r2SCAN run on tetragonal PbSiO4 (space group I41/amd) finished: magnetic moment = 0.00 μ_B/atom
r2SCAN run on cubic TmHg4Tl3 (space group Im-3m) finished: ΔH_f = -0.12 eV/atom